Simulation summary

We ran DFT-r2SCAN on interstitially incorporated Rh in amorphous ZrSiO₄ (in the +1 charge state, mean over the most stable site of each cell) (remark: a learned potential made the glass) and found that its Bader charge on the Rh atom is 0.53 e and its net spin moment is 0.0 μ_B.
We ran HSE06 on r2SCAN geometries on an O atom (bonded to 2 In and 1 Ga; 3.07 Å from the defect) at an O vacancy with one H 3.4 Å away (charge -1; as H on metal; the missing O was bonded to 3 In and 1 Ga; the metals nearest to the vacant site are Ga at 1.5 Å, Zn at 1.9 Å, Ga at 2.2 Å, Zn at 3.2 Å and Ga at 3.3 Å) in amorphous InGaZnO₄ (remark: such values missed their lab check; a learned potential made the glass; metals trap two of the electrons, and in HSE06 such forms are almost never as stable as charge +1) and found that its C_Q (e²qQ/h) of ¹⁷O is -5.64 MHz.